Simulation summary

Q: What does LDA give for cubic Hf3N4 (uniaxial strain ∥ [110]: -1.5%)?
A: The computed E_g (direct) is 0.870 eV.
In the lab, unstrained Hf3N4 (cubic (c-Hf3N4), I-43d) shows a band gap of 1.8 eV.

Task: estimate the mTASK result for Zn2SnGeN4 in I-4.
Answer: CBM effective mass 0.14 m_0

Q: What does MACE-MPA-0 (machine-learned potential) give for tetragonal ZnAu2Cu in P4/mmm?
A: The volume is 15.6 Å^3/atom.

Q: What does PBEsol give for monoclinic Al3InN2P2 in Cm?
A: The lowest optical phonon frequency at Γ (imaginary shown as negative) is 49.32 cm⁻¹.

Q: What does r2SCAN+rVV10 give for tetragonal MnNiRhTa in I-4m2 (remark: not the ground state)?
A: The formation energy is -0.36 eV/atom.

Task: estimate the r2SCAN result for hexagonal PdLaSi in P-6m2.
Answer: formation energy -0.97 eV/atom

Q: What does rev-vdW-DF2 give for rhombohedral MgGeN2 in R3m (remark: without LO-TO splitting)?
A: The highest-frequency Γ mode without LO–TO splitting is 817 cm⁻¹.

Q: What does PBEsol give for orthorhombic ZrBaSe3 in Cmmm (remark: without LO-TO splitting)?
A: The highest-frequency Γ mode without LO–TO splitting is 234 cm⁻¹.

Task: estimate the HISS result for rhombohedral Ta4Ti in R-3m ((0001)-plane biaxial strain: -3.6%, cell clamped out of plane).
Answer: computed bandgap 0.00 eV

Task: estimate the HSE06 result for monoclinic MnPtTe4 in P2/m (remark: not the ground state).
Answer: density of states within about 0.2 eV of the Fermi energy 0.308 states/eV per atom, spin polarisation near the Fermi level 56.12 % and maximum local spin moment 4.160 Bohr magnetons

Q: What does rSCAN give for Li2BaS2 in I4/mmm?
A: The computed E_g (direct) is 2.358 eV.

Q: What does r2SCAN give for Sr3AsBr3 in Pm-3m?
A: The volume is 34.9 Å^3/atom.